Simulation summary

Task: estimate the DFT-r2SCAN result for the (101) surface of body-centered tetragonal In (In-terminated, with In beneath).
Answer: surface energy 0.35 J/m²
Measurements on In (I4/mmm) find a mean surface energy of 0.63 J/m² (generally measured just below melting point).

Q: What does DFT-r2SCAN give for the (10-11) surface of BaHgSn (No. 194) (terminated by half a layer of Ba, with Hg beneath)?
A: The surface energy is 0.59 J/m².

Task: estimate the DFT-r2SCAN result for the (101) surface of SrNi2Sb2 (No. 139) (Sb-terminated, with Ni beneath).
Answer: surface energy 0.80 J/m²

Q: What does r²SCAN+rVV10 give for the (010) surface of InSbS (No. 8) (InSbS-terminated, with InSbS beneath)?
A: The surface energy is 0.80 J/m².

Task: estimate the DFT-r2SCAN result for the (101) surface of D8m W5Si3 (W-terminated, with Si beneath).
Answer: surface energy 2.32 J/m²

Task: estimate the r²SCAN+rVV10 result for the (110) surface of HgZnTe2 (I-42d) (ending in Te over HgZn).
Answer: surface energy 0.35 J/m²

Task: estimate the DFT-r2SCAN result for the (101) surface of LiUN2 (No. 141) (Li-terminated, with N beneath).
Answer: surface energy 0.98 J/m²

Task: estimate the DFT-r2SCAN result for the (100) surface of NiAsSe (P213) (ending in AsSe over 2 Ni).
Answer: surface energy 0.53 J/m²

Q: What does DFT-r2SCAN give for the (001) surface of beta-Ag2Se (Se-terminated, with Ag beneath)?
A: The surface energy is 0.44 J/m².

Task: estimate the DFT-r2SCAN result for the (100) surface of Zr2V2C3 (No. 12) (terminated by half a layer of C, with Zr beneath).
Answer: surface energy 3.07 J/m²

Task: estimate the DFT-r2SCAN result for the (0001) surface of Ba2Sr6Ca3 (R-3m) (ending in Sr over Ba).
Answer: surface energy 0.35 J/m²

Q: What does DFT-r2SCAN give for the (10-11) surface of ErNi4B (No. 191) (terminated by half a layer of Er, with Ni beneath)?
A: The surface energy is 2.24 J/m².

Q: What does DFT-r2SCAN give for the (105) surface of Ca4MgS5 (Immm) (ending in Ca4MgS5 over Ca4MgS5)?
A: The surface energy is 0.50 J/m².

Task: estimate the r²SCAN+U result for the (111) surface of SrV4O9 (No. 85) (terminated by O (out of VO2), with O (out of VO2), VO (out of VO2), O, VO (out of VO2) and O beneath).
Answer: surface energy 0.82 J/m²

Q: What does r²SCAN+rVV10 give for the (010) surface of Ba2HoInSe5 (No. 36) (Se-terminated, with InSe beneath)?
A: The surface energy is 0.52 J/m².

Q: What does DFT-r2SCAN give for the (100) surface of Zn2MnPd2O8 (No. 12) (Zn-terminated, with 4 O beneath)?
A: The surface energy is 0.45 J/m².

Q: What does DFT-r2SCAN give for the (100) surface of AgInW2O8 (No. 13) (terminated by half a layer of Ag, with O beneath)?
A: The surface energy is 0.62 J/m².

Task: estimate the DFT-r2SCAN result for the (100) surface of Ba3RuO7 (No. 127) (Ba-terminated, with O beneath).
Answer: surface energy 0.44 J/m²

Q: What does DFT-r2SCAN give for the (0001) surface of HfMnSb2 (P-3m1) (ending in half a plane of Mn over Sb)?
A: The surface energy is 1.01 J/m².

Task: estimate the DFT-r2SCAN result for the (11-20) surface of TlMo6S8 (R-3) (ending in S over MoS).
Answer: surface energy 0.46 J/m²

Task: estimate the DFT-r2SCAN result for the (10-14) surface of ScInF6 (R-3) (ending in 2 F over ScInF2).
Answer: surface energy 0.89 J/m²

Q: What does DFT-r2SCAN give for the (20-1) surface of Tm2Mo2C3 (No. 12) (terminated by half a layer of C, with Tm beneath)?
A: The surface energy is 2.28 J/m².

Q: What does DFT-r2SCAN give for the (001) surface of Sc4GeS2 (Cmcm) (ending in half a plane of ScGe over Sc)?
A: The surface energy is 1.31 J/m².

Q: What does DFT-r2SCAN give for the (001) surface of K2NaCo(CN)6 (No. 14) (N-terminated, with K and C beneath)?
A: The surface energy is 0.24 J/m².

Task: estimate the DFT-r2SCAN result for the (001) surface of Y11In6Ge4 (No. 139) (terminated by half a layer of Ge, with 4 Y beneath).
Answer: surface energy 1.17 J/m²

Q: What does DFT-r2SCAN give for the (110) surface of Mo3P (No. 121) (Mo-terminated, with 2 Mo beneath)?
A: The surface energy is 1.79 J/m².

Task: estimate the DFT-r2SCAN result for the (100) surface of L12 TaIr3 (Pm-3m) (ending in half a plane of Ir over TaIr).
Answer: surface energy 3.59 J/m²

Task: estimate the DFT-r2SCAN result for the (100) surface of MoRuP (Pnma) (ending in P over Ru).
Answer: surface energy 2.33 J/m²

Task: estimate the DFT-r2SCAN result for the (112) surface of Li4PbO4 (No. 63) (Li-terminated, with 2 O beneath).
Answer: surface energy 1.13 J/m²

Q: What does r²SCAN+U give for the (001) surface of MgFeSi2O6 (No. 15) (O-terminated, with O, O and Si beneath)?
A: The surface energy is 1.43 J/m².

Task: estimate the DFT-r2SCAN result for the (201) surface of Nd2CdGe2 (No. 127) (Ge-terminated, with Nd beneath).
Answer: surface energy 1.03 J/m²

Task: estimate the DFT-r2SCAN result for the (001) surface of brannerite-type MgV2O6 (O-terminated, with V beneath).
Answer: surface energy 0.52 J/m²